DFT results

r2SCAN+rVV10//rev-vdW-DF2 run on CH₃OH adsorbed on Ru(0001) precovered with 1.3 hfac per nm², 1.59 nm² cell, hfac: hexafluoroacetylacetonate (remark: the same calculation in rev-vdW-DF2 missed its lab check on clean surfaces; the clean surface's cell may differ in width) finished: coverage-induced change in adsorption energy from the clean surface (positive if weaker) = -0.43 eV
RPBE//rev-vdW-DF2 run on Cu(dmap)2 adsorbed on Al-terminated θ-CuAl2(001) precovered with 2.7 CH3CH(CH2)CH3 per nm², 1.83 nm² cell, dmap: 1-dimethylamino-2-propoxide (remark: the same calculation in rev-vdW-DF2 missed its lab check on clean surfaces; the surface itself rearranges; the layer rearranges into a higher form than its reference, and a lower one may exist; a bond is so stretched that an adsorbate may be little more than its pieces; the search may have missed a lower arrangement of the layer; the clean surface was searched harder than the layer; it binds differently on the clean surface) finished: coverage-induced change in adsorption energy from the clean surface (positive if weaker) = 2.66 eV